CuAg2BN2 [I4/mmm] by DFT-PBEsol -> volume per atom 13.2 Å³/atom